Calculated properties

Calculations on Mn3 Nb6 O11 [P-3m1] with r2SCAN+U yield a shear modulus of 77 GPa and a Young's modulus of 203 GPa.